Relaxed structures from a DFT study of cyclo[CCH2CH2CHCHCH2CH2CH] adsorbed on Ir(111) precovered with 3.7 N per nm²

They can include metastable forms and reference structures, such as a clean host or a free molecule. Learned potentials proposed many of the starting structures, and made any amorphous part.

A slab (C8H11Ir150N6), relaxed in rev-vdW-DF2 with the first 100 atoms held:
175
Lattice="13.643 0 0 -6.8215 11.8152 0 0 0 27.5" pbc="T T F"
Ir 1.364 0.788 6
Ir 4.093 0.788 6
Ir 6.821 0.788 6
Ir 9.55 0.788 6
Ir 12.279 0.788 6
Ir 0 3.151 6
Ir 2.729 3.151 6
Ir 5.457 3.151 6
Ir 8.186 3.151 6
Ir 10.914 3.151 6
Ir -1.364 5.514 6
Ir 1.364 5.514 6
Ir 4.093 5.514 6
Ir 6.822 5.514 6
Ir 9.55 5.514 6
Ir -2.729 7.877 6
Ir 0 7.877 6
Ir 2.729 7.877 6
Ir 5.457 7.877 6
Ir 8.186 7.877 6
Ir -4.093 10.24 6
Ir -1.364 10.24 6
Ir 1.364 10.24 6
Ir 4.093 10.24 6
Ir 6.822 10.24 6
Ir 0 0 8.228
Ir 2.729 0 8.228
Ir 5.457 0 8.228
Ir 8.186 0 8.228
Ir 10.914 0 8.228
Ir -1.364 2.363 8.228
Ir 1.364 2.363 8.228
Ir 4.093 2.363 8.228
Ir 6.822 2.363 8.228
Ir 9.55 2.363 8.228
Ir -2.729 4.726 8.228
Ir 0 4.726 8.228
Ir 2.729 4.726 8.228
Ir 5.457 4.726 8.228
Ir 8.186 4.726 8.228
Ir -4.093 7.089 8.228
Ir -1.364 7.089 8.228
Ir 1.364 7.089 8.228
Ir 4.093 7.089 8.228
Ir 6.821 7.089 8.228
Ir -5.457 9.452 8.228
Ir -2.729 9.452 8.228
Ir 0 9.452 8.228
Ir 2.729 9.452 8.228
Ir 5.457 9.452 8.228
Ir 0 1.575 10.456
Ir 2.729 1.575 10.456
Ir 5.457 1.575 10.456
Ir 8.186 1.575 10.456
Ir 10.914 1.575 10.456
Ir -1.364 3.938 10.456
Ir 1.364 3.938 10.456
Ir 4.093 3.938 10.456
Ir 6.822 3.938 10.456
Ir 9.55 3.938 10.456
Ir -2.729 6.301 10.456
Ir 0 6.301 10.456
Ir 2.729 6.301 10.456
Ir 5.457 6.301 10.456
Ir 8.186 6.301 10.456
Ir -4.093 8.665 10.456
Ir -1.364 8.665 10.456
Ir 1.364 8.665 10.456
Ir 4.093 8.665 10.456
Ir 6.821 8.665 10.456
Ir -5.457 11.027 10.456
Ir -2.729 11.027 10.456
Ir 0 11.027 10.456
Ir 2.729 11.027 10.456
Ir 5.457 11.027 10.456
Ir 1.364 0.788 12.684
Ir 4.093 0.788 12.684
Ir 6.821 0.788 12.684
Ir 9.55 0.788 12.684
Ir 12.279 0.788 12.684
Ir 0 3.151 12.684
Ir 2.729 3.151 12.684
Ir 5.457 3.151 12.684
Ir 8.186 3.151 12.684
Ir 10.914 3.151 12.684
Ir -1.364 5.514 12.684
Ir 1.364 5.514 12.684
Ir 4.093 5.514 12.684
Ir 6.822 5.514 12.684
Ir 9.55 5.514 12.684
Ir -2.729 7.877 12.684
Ir 0 7.877 12.684
Ir 2.729 7.877 12.684
Ir 5.457 7.877 12.684
Ir 8.186 7.877 12.684
Ir -4.093 10.24 12.684
Ir -1.364 10.24 12.684
Ir 1.364 10.24 12.684
Ir 4.093 10.24 12.684
Ir 6.822 10.24 12.684
Ir 5.454 0.002 14.84
Ir 1.36 2.363 14.834
Ir 5.457 4.725 14.845
Ir 1.361 7.087 14.849
Ir -5.459 9.453 14.844
Ir 8.194 0.008 14.913
Ir 10.916 0.011 14.863
Ir 13.639 0.003 14.914
Ir 4.093 2.367 14.923
Ir 6.818 2.361 14.9
Ir 9.559 2.373 14.912
Ir 12.267 2.373 14.931
Ir 0.003 4.723 14.919
Ir 2.727 4.726 14.924
Ir 8.195 4.721 14.896
Ir 10.911 4.727 14.91
Ir -1.361 7.082 14.901
Ir 4.087 7.081 14.9
Ir 6.837 7.082 14.921
Ir 9.552 7.082 14.9
Ir -0.004 9.447 14.912
Ir -2.732 9.46 14.898
Ir 2.729 9.453 14.913
Ir 5.462 9.464 14.9
Ir -4.096 11.813 14.927
Ir 8.175 6.277 17.045
Ir -0.011 1.554 17.124
Ir 2.744 1.566 17.145
Ir 5.448 1.586 17.142
Ir 8.158 1.612 17.062
Ir 4.088 3.941 17.141
Ir 6.867 3.89 17.141
Ir -1.355 3.971 17.135
Ir 1.372 3.967 17.141
Ir -0.054 6.277 17.15
Ir 2.728 6.302 17.144
Ir -4.043 8.644 17.141
Ir -1.402 8.648 17.061
Ir 4.128 8.646 17.065
Ir -5.475 11.032 17.138
Ir -2.746 11.02 17.141
Ir 5.436 11.052 17.143
Ir 10.866 1.638 17.236
Ir -2.732 6.326 17.188
Ir 5.436 6.367 17.159
Ir 1.352 8.724 17.165
Ir 6.756 8.65 17.164
Ir 0.052 10.998 17.159
Ir 2.672 11 17.167
Ir 9.553 3.977 17.377
N 5.501 4.739 18.247
N 1.361 2.369 18.262
N 1.334 7.1 18.259
N 8.191 9.416 18.251
N 4.057 11.738 18.319
N -1.351 11.801 18.269
C 10.612 2.886 18.877
H 8.338 5.706 19.111
C -1.678 3.443 19.165
C 9.287 5.094 19.218
C -3.22 6.087 19.277
H -1.001 2.593 19.37
H -3.62 7.089 19.505
H 8.853 1.982 19.743
H -1.245 6.564 19.911
C 9.654 2.684 20.029
C -2.035 5.85 20.194
C -1.446 4.438 20.291
C 9.04 4.075 20.354
H -0.356 4.515 20.432
H 7.955 3.963 20.494
H 10.18 2.252 20.899
H -1.824 3.947 21.209
H -2.347 6.16 21.211
H 9.449 4.481 21.294

A slab (C8H11Ir150N6), relaxed in rev-vdW-DF2 with the first 100 atoms held:
175
Lattice="13.643 0 0 -6.8215 11.8152 0 0 0 27.5" pbc="T T F"
Ir 1.364 0.788 6
Ir 4.093 0.788 6
Ir 6.821 0.788 6
Ir 9.55 0.788 6
Ir 12.279 0.788 6
Ir 0 3.151 6
Ir 2.729 3.151 6
Ir 5.457 3.151 6
Ir 8.186 3.151 6
Ir 10.914 3.151 6
Ir -1.364 5.514 6
Ir 1.364 5.514 6
Ir 4.093 5.514 6
Ir 6.822 5.514 6
Ir 9.55 5.514 6
Ir -2.729 7.877 6
Ir 0 7.877 6
Ir 2.729 7.877 6
Ir 5.457 7.877 6
Ir 8.186 7.877 6
Ir -4.093 10.24 6
Ir -1.364 10.24 6
Ir 1.364 10.24 6
Ir 4.093 10.24 6
Ir 6.822 10.24 6
Ir 0 0 8.228
Ir 2.729 0 8.228
Ir 5.457 0 8.228
Ir 8.186 0 8.228
Ir 10.914 0 8.228
Ir -1.364 2.363 8.228
Ir 1.364 2.363 8.228
Ir 4.093 2.363 8.228
Ir 6.822 2.363 8.228
Ir 9.55 2.363 8.228
Ir -2.729 4.726 8.228
Ir 0 4.726 8.228
Ir 2.729 4.726 8.228
Ir 5.457 4.726 8.228
Ir 8.186 4.726 8.228
Ir -4.093 7.089 8.228
Ir -1.364 7.089 8.228
Ir 1.364 7.089 8.228
Ir 4.093 7.089 8.228
Ir 6.821 7.089 8.228
Ir -5.457 9.452 8.228
Ir -2.729 9.452 8.228
Ir 0 9.452 8.228
Ir 2.729 9.452 8.228
Ir 5.457 9.452 8.228
Ir 0 1.575 10.456
Ir 2.729 1.575 10.456
Ir 5.457 1.575 10.456
Ir 8.186 1.575 10.456
Ir 10.914 1.575 10.456
Ir -1.364 3.938 10.456
Ir 1.364 3.938 10.456
Ir 4.093 3.938 10.456
Ir 6.822 3.938 10.456
Ir 9.55 3.938 10.456
Ir -2.729 6.301 10.456
Ir 0 6.301 10.456
Ir 2.729 6.301 10.456
Ir 5.457 6.301 10.456
Ir 8.186 6.301 10.456
Ir -4.093 8.665 10.456
Ir -1.364 8.665 10.456
Ir 1.364 8.665 10.456
Ir 4.093 8.665 10.456
Ir 6.821 8.665 10.456
Ir -5.457 11.027 10.456
Ir -2.729 11.027 10.456
Ir 0 11.027 10.456
Ir 2.729 11.027 10.456
Ir 5.457 11.027 10.456
Ir 1.364 0.788 12.684
Ir 4.093 0.788 12.684
Ir 6.821 0.788 12.684
Ir 9.55 0.788 12.684
Ir 12.279 0.788 12.684
Ir 0 3.151 12.684
Ir 2.729 3.151 12.684
Ir 5.457 3.151 12.684
Ir 8.186 3.151 12.684
Ir 10.914 3.151 12.684
Ir -1.364 5.514 12.684
Ir 1.364 5.514 12.684
Ir 4.093 5.514 12.684
Ir 6.822 5.514 12.684
Ir 9.55 5.514 12.684
Ir -2.729 7.877 12.684
Ir 0 7.877 12.684
Ir 2.729 7.877 12.684
Ir 5.457 7.877 12.684
Ir 8.186 7.877 12.684
Ir -4.093 10.24 12.684
Ir -1.364 10.24 12.684
Ir 1.364 10.24 12.684
Ir 4.093 10.24 12.684
Ir 6.822 10.24 12.684
Ir 8.186 0.004 14.838
Ir 4.09 2.362 14.835
Ir 0 4.718 14.844
Ir 8.183 4.73 14.847
Ir 4.098 7.089 14.835
Ir -2.737 9.458 14.844
Ir -1.346 2.356 14.902
Ir 1.352 2.356 14.923
Ir 6.828 2.367 14.925
Ir 9.552 2.355 14.912
Ir 2.73 4.72 14.922
Ir 5.462 4.728 14.925
Ir 10.914 4.724 14.908
Ir -1.371 7.086 14.906
Ir 1.369 7.076 14.898
Ir 6.817 7.105 14.933
Ir 9.546 7.092 14.911
Ir -5.46 9.467 14.921
Ir -0.008 9.463 14.896
Ir 2.718 9.451 14.906
Ir 5.467 9.452 14.915
Ir -4.093 11.805 14.91
Ir -1.368 11.813 14.922
Ir 4.097 11.814 14.915
Ir 6.816 11.801 14.909
Ir 2.715 1.576 17.112
Ir 8.193 1.579 17.146
Ir 10.953 1.599 17.074
Ir 1.372 3.934 17.135
Ir 6.83 3.943 17.14
Ir -2.733 6.296 17.053
Ir 2.711 6.281 17.14
Ir 5.469 6.293 17.138
Ir 1.32 8.641 17.063
Ir 4.06 8.692 17.101
Ir -2.713 11.03 17.125
Ir -0.014 11.025 17.142
Ir 2.782 10.995 17.142
Ir 0.007 1.531 17.166
Ir 5.485 1.565 17.152
Ir -1.419 3.905 17.151
Ir 9.608 3.89 17.164
Ir 4.095 3.955 17.151
Ir 0.001 6.353 17.151
Ir 8.169 6.373 17.163
Ir -4.138 8.636 17.151
Ir -1.306 8.634 17.157
Ir 6.866 8.715 17.208
Ir 5.407 10.996 17.218
Ir -5.459 11.072 17.242
N 4.099 2.354 18.272
N -0.025 4.725 18.253
N 8.225 4.746 18.256
N 4.089 7.103 18.256
N -2.728 9.42 18.253
N 1.399 11.786 18.265
C -5.67 11.594 19.063
C 0.39 1.031 19.216
C 6.484 9.179 19.302
H 4.46 9.775 19.33
C 5.439 10.279 19.283
H 1.056 1.843 19.564
H 6.008 8.219 19.563
H 12.021 1.586 19.698
H 8.442 8.571 19.955
C 12.804 0.943 20.135
H -4.159 10.599 20.138
C 7.704 9.348 20.2
C -5.251 10.748 20.209
C 5.407 11.353 20.386
H 4.351 11.491 20.668
H -0.593 1.4 21.11
H 7.379 9.144 21.237
H -5.453 11.274 21.157
H 5.897 10.917 21.274

A slab (C8H11Ir150N6), relaxed in rev-vdW-DF2 with the first 100 atoms held:
175
Lattice="13.643 0 0 -6.8215 11.8152 0 0 0 27.5" pbc="T T F"
Ir 1.364 0.788 6
Ir 4.093 0.788 6
Ir 6.821 0.788 6
Ir 9.55 0.788 6
Ir 12.279 0.788 6
Ir 0 3.151 6
Ir 2.729 3.151 6
Ir 5.457 3.151 6
Ir 8.186 3.151 6
Ir 10.914 3.151 6
Ir -1.364 5.514 6
Ir 1.364 5.514 6
Ir 4.093 5.514 6
Ir 6.822 5.514 6
Ir 9.55 5.514 6
Ir -2.729 7.877 6
Ir 0 7.877 6
Ir 2.729 7.877 6
Ir 5.457 7.877 6
Ir 8.186 7.877 6
Ir -4.093 10.24 6
Ir -1.364 10.24 6
Ir 1.364 10.24 6
Ir 4.093 10.24 6
Ir 6.822 10.24 6
Ir 0 0 8.228
Ir 2.729 0 8.228
Ir 5.457 0 8.228
Ir 8.186 0 8.228
Ir 10.914 0 8.228
Ir -1.364 2.363 8.228
Ir 1.364 2.363 8.228
Ir 4.093 2.363 8.228
Ir 6.822 2.363 8.228
Ir 9.55 2.363 8.228
Ir -2.729 4.726 8.228
Ir 0 4.726 8.228
Ir 2.729 4.726 8.228
Ir 5.457 4.726 8.228
Ir 8.186 4.726 8.228
Ir -4.093 7.089 8.228
Ir -1.364 7.089 8.228
Ir 1.364 7.089 8.228
Ir 4.093 7.089 8.228
Ir 6.821 7.089 8.228
Ir -5.457 9.452 8.228
Ir -2.729 9.452 8.228
Ir 0 9.452 8.228
Ir 2.729 9.452 8.228
Ir 5.457 9.452 8.228
Ir 0 1.575 10.456
Ir 2.729 1.575 10.456
Ir 5.457 1.575 10.456
Ir 8.186 1.575 10.456
Ir 10.914 1.575 10.456
Ir -1.364 3.938 10.456
Ir 1.364 3.938 10.456
Ir 4.093 3.938 10.456
Ir 6.822 3.938 10.456
Ir 9.55 3.938 10.456
Ir -2.729 6.301 10.456
Ir 0 6.301 10.456
Ir 2.729 6.301 10.456
Ir 5.457 6.301 10.456
Ir 8.186 6.301 10.456
Ir -4.093 8.665 10.456
Ir -1.364 8.665 10.456
Ir 1.364 8.665 10.456
Ir 4.093 8.665 10.456
Ir 6.821 8.665 10.456
Ir -5.457 11.027 10.456
Ir -2.729 11.027 10.456
Ir 0 11.027 10.456
Ir 2.729 11.027 10.456
Ir 5.457 11.027 10.456
Ir 1.364 0.788 12.684
Ir 4.093 0.788 12.684
Ir 6.821 0.788 12.684
Ir 9.55 0.788 12.684
Ir 12.279 0.788 12.684
Ir 0 3.151 12.684
Ir 2.729 3.151 12.684
Ir 5.457 3.151 12.684
Ir 8.186 3.151 12.684
Ir 10.914 3.151 12.684
Ir -1.364 5.514 12.684
Ir 1.364 5.514 12.684
Ir 4.093 5.514 12.684
Ir 6.822 5.514 12.684
Ir 9.55 5.514 12.684
Ir -2.729 7.877 12.684
Ir 0 7.877 12.684
Ir 2.729 7.877 12.684
Ir 5.457 7.877 12.684
Ir 8.186 7.877 12.684
Ir -4.093 10.24 12.684
Ir -1.364 10.24 12.684
Ir 1.364 10.24 12.684
Ir 4.093 10.24 12.684
Ir 6.822 10.24 12.684
Ir 10.918 0.002 14.84
Ir 6.816 2.36 14.835
Ir 2.726 4.72 14.844
Ir 10.912 4.722 14.846
Ir 6.825 7.091 14.839
Ir -0.007 9.456 14.844
Ir 0.013 0.006 14.928
Ir 2.718 0.001 14.889
Ir -1.353 2.35 14.932
Ir 1.363 2.351 14.915
Ir 4.086 2.37 14.916
Ir 9.555 2.364 14.924
Ir -0.001 4.72 14.909
Ir 5.457 4.724 14.923
Ir 8.189 4.726 14.925
Ir -1.365 7.089 14.907
Ir 1.357 7.085 14.905
Ir 4.1 7.079 14.898
Ir 9.542 7.089 14.91
Ir 5.46 9.445 14.911
Ir -5.456 9.471 14.927
Ir -2.731 9.46 14.889
Ir 2.722 9.464 14.898
Ir -1.37 11.803 14.923
Ir 1.356 11.813 14.925
Ir 2.761 1.586 17.106
Ir 5.428 1.56 17.123
Ir 8.197 1.569 17.149
Ir 10.904 1.591 17.125
Ir 9.553 3.944 17.142
Ir 4.102 3.952 17.136
Ir 6.819 3.963 17.148
Ir -0.011 6.299 17.051
Ir 5.446 6.302 17.141
Ir 8.189 6.303 17.15
Ir 2.727 6.364 17.149
Ir 4.05 8.639 17.063
Ir -4.055 8.662 17.067
Ir -2.797 11.034 17.149
Ir -0.023 11.033 17.139
Ir 2.692 11.023 17.139
Ir 5.486 10.981 17.104
Ir 0.046 1.578 17.223
Ir -1.312 3.893 17.168
Ir 1.308 3.914 17.15
Ir -2.749 6.368 17.161
Ir -1.427 8.637 17.156
Ir 1.412 8.638 17.155
Ir 6.83 8.732 17.154
Ir -5.472 11.033 17.462
N -0.009 9.418 18.249
N 4.096 11.804 18.236
N 6.816 2.359 18.268
N -2.693 4.741 18.26
N 2.698 4.74 18.253
N 6.819 7.129 18.271
C -3.839 11.421 18.871
C 3.131 1.068 19.132
C 0.1 1.038 19.345
H 4.212 1.25 19.306
H 6.31 10.82 19.374
C -6.386 11.382 19.398
H 12.669 1.18 19.55
H -3.942 9.46 19.765
H 0.645 3.026 19.905
C -4.064 10.516 20.054
C 2.421 1.821 20.249
C 0.896 1.997 20.205
H 2.889 2.817 20.305
C -5.516 10.775 20.519
H 7.675 9.819 20.824
H -3.324 10.735 20.846
H 2.709 1.312 21.189
H 0.51 1.896 21.239
H -5.541 11.434 21.402
